First-principles data

With GGA-PBEsol, we obtain for the (100) surface of tetragonal BaO<sub>2</sub> [I4/mmm, #139] (d<sub>slab</sub> = 3.8 Å) a CBM depth below vacuum of 1.47 eV.
With GGA-PBEsol, we obtain for an Au-on-Pt substitution (site 1 of 5) in tetragonal NbPt<sub>12</sub>Zn<sub>3</sub> [P4/mmm, #123] (substituted fraction x = 1/24) a N(E) within ~0.4 eV of E<sub>F</sub> of 0.639 states/eV per atom.
Calculations on Li2SrSnSe4 [I-42m] with HISS+SOC yield a calculated direct band gap of 3.009 eV.
Calculations on cubic CaF<sub>2</sub> [Fm-3m, #225] with GGA-PBEsol yield a threshold energy for strong absorption (10 per micrometer) of 8.377 eV, a reflectivity at 589 nm of 4.484 %, a RI at 589 nm of 1.537, a k (589 nm) of 0.000, a RI at 193 nm of 1.690 and a k (193 nm) of 0.000. In the lab, it shows a refractive index of 1.43 (fluorite, at 1000 nm).